Calculated properties

Calculations on monoclinic Bi₃O₄F (#13) with r2SCAN yield an ε∞ (r2SCAN) of 4.56.

With a learned potential, which relaxed it where DFT didn't, we obtain for MgCl2O8 (P21/c) a volume V from ML-potential-only geometry optimization of 12.69 A^3/atom, a ML-potential formation energy at its own relaxed geometry of -0.567 eV per atom and a ML-potential energy above competing phases at the potential's own optimised structure of 81 meV atom⁻¹.

Calculations on orthorhombic LaBiThSe₂ (#62) with r²SCAN+rVV10 yield a density of 8.32 g/cc, a formation energy with respect to competing phases of 87 meV atom⁻¹, an atomization energy per atom of 5.41 eV per atom and a Fermi-level density of states of 0.19 per eV per atom.

With r²SCAN+U, with Eu²⁺ and U = 5 eV, we obtain for tetragonal CaEu₄O₅ (#87) a position of the lowest unoccupied 4f level (r2SCAN+U) of 12.5 eV and a top of the occupied 4f states (r2SCAN+U) of 2.3 eV.

Calculations on rhombohedral Sr₃La₂W₂O₁₂ (#148) with r²SCAN+rVV10 yield a volume per atom of 14.1 A^3/atom.

Calculations on trigonal CuCoF₆ (#163) with r²SCAN+U yield a density of 4.46 g/cc and a formation energy with respect to competing phases of 12 meV atom⁻¹.

Calculations on triclinic RbAuHfTe₃ (#2) with r²SCAN+rVV10 yield a calculated energy band gap of 0.43 eV.

With r2SCAN, we obtain for cubic Ta₆InGa (#200) a net spin moment of 0.00 μ_B/atom.

Calculations on Re4CoOsIr2 (Amm2) with r2SCAN yield a formation energy per atom of -0.18 eV per atom.

Calculations on RbLuO2 (R-3m) with HSE06 yield a calculated Eg (direct) of 5.12 eV and a density of 7.41 g/cc. When it is measured, the density is 7.6 g/cm³.

With r²SCAN+rVV10, we obtain for trigonal Ta₉B₃As₅Te₂ (#156) a density of 11.83 g/cc, a formation energy with respect to competing phases of 23 meV atom⁻¹, an atomization energy per atom of 6.69 eV per atom and a Fermi-level density of states of 0.26 per eV per atom.

With r2SCAN, we obtain for orthorhombic LiOsB (#70) a bulk elastic modulus of 168 GPa.